| Formula | Symmetry | Method | Result |
|---|---|---|---|
| Zn₂SnTl₂Te₄ | C2/m, monoclinic | PET-MAD-S 1.6 (machine-learned potential) | modulus of rigidity (Hill average) 11.46 GPa; aggregate Young's modulus Y (VRH) 29.29 GPa; isotropic Poisson ratio (VRH) 0.278; polycrystalline longitudinal sound velocity 2.355 km/s; transverse acoustic velocity vT in polycrystalline form 1.307 km/s; Debye temperature derived from elastic moduli 136.3 K |
| GaB₄As₄Sb | Imm2, orthorhombic | PET-MAD-S 1.6 (machine-learned potential) | modulus of rigidity (Hill average) 88.94 GPa; aggregate Young's modulus Y (VRH) 209.8 GPa; isotropic Poisson ratio (VRH) 0.179; hardness (Vickers, empirical estimate) 13.43 GPa; polycrystalline longitudinal sound velocity 6.437 km/s; transverse acoustic velocity vT in polycrystalline form 4.023 km/s |
| ordered GaP₀.₆Sb₀.₄ | I4̄m2, tetragonal | PET-OMat-S (machine-learned potential) | modulus of rigidity (Hill average) 36.07 GPa; aggregate Young's modulus Y (VRH) 89.97 GPa; c11 113.6 GPa; c12 23.29 GPa; c13 42.32 GPa; c33 90.48 GPa |
| Ca2IrInN | P4/mmm | PET-OMat-S (machine-learned potential) | modulus of rigidity (Hill average) 33.46 GPa; aggregate Young's modulus Y (VRH) 87.17 GPa; c11 107.8 GPa; c12 9.30 GPa; c13 54.64 GPa; c33 345.1 GPa |